DFT results

r2SCAN on HSE06 geometries gives the O-P pair (Oᵢ–P_Si) in 4H-SiC (P6₃mc) (4H polytype, charge 0, spin 1/2, on the hexagonal site of Si, about Cs symmetry, nucleus: C with 1 P at 1.83 Å and 3 Si at 1.84 to 1.90 Å, 1.83 Å from the atom with the most spin) (remark: this charge is never the stable one; in a test radical the isotropic part was over 25% off the all-electron value) a ¹³C Fermi contact term a of 69.1 MHz and a dipolar part of the ¹³C hyperfine interaction, (A∥ − A_iso)/2 of 5.96 MHz.